When the Mn solute atom at the (111) surface of cubic Ir (Fm-3m) (unreconstructed, with the B step (close-packed, with a triangular microfacet), on the vicinal (332) surface with terraces 12.5 Å wide, one Mn per 8.1 Å of step, with Mn in place of a step-edge Ir atom) is calculated with RPBE on rescaled PBEsol geometries, the local magnetic moment on Mn is 3.7 Bohr magnetons.